DFT results

crystalline WZrC2–a-ZrO2 interface, with 7 interfacial O atoms per nm² / DFT-r2SCAN (remark: a learned potential made the glass) / work function of the separated electrode 5.251 eV